First-principles data

| Compound | System | Method | Remark | Shortest bond from adsorbate S to surface Ta [Å] |
|---|---|---|---|---|
| atomic S adsorbed on bare cubic TaN(100), distorted | coverage 0.65 per nm² | rev-vdW-DF2 | the thin slab distorts; the surface is metastable, as it has a lower form | 2.18 |